With r²SCAN, we obtain for the (101) surface of MgHfZr4N6 (space group C2/m) a surface energy of 1.56 J/m². With r²SCAN, we obtain for the (320) surface of Ba9Sn4O17 (space group I-4) a surface energy of 0.98 J/m². With r²SCAN, we obtain for the (011) surface of MoRe2B (space group Cmcm) a surface energy of 3.45 J/m². Calculations on Nb6Tc7Al(41-50) surface (space group No. 148) with r²SCAN yield a surface energy of 3.00 J/m². With r2SCAN+rVV10, we obtain for PdSeS(001) surface (space group No. 14) a surface energy of 0.24 J/m². With r²SCAN, we obtain for the (100) surface of CuSc5S8 (space group F-43m) a surface energy of 0.46 J/m². With r²SCAN, we obtain for the (110) surface of Rb2CaSiO4 (space group I-4) a surface energy of 0.74 J/m². With r2SCAN+rVV10, we obtain for Sn9Te10(100) surface (space group No. 123) a surface energy of 0.33 J/m². With r²SCAN, we obtain for V3CS(130) surface (space group No. 63) a surface energy of 1.11 J/m². With r²SCAN, we obtain for Be2WMoN4(111) surface (space group No. 31) (remark: may be polar) a surface energy of 2.67 J/m². Calculations on the (201) surface of LiSrCu (space group C2/m) with r²SCAN yield a surface energy of 0.43 J/m². Calculations on PbMg8Si7F48(011) surface (space group No. 1) with r²SCAN (remark: may be polar) yield a surface energy of 0.43 J/m².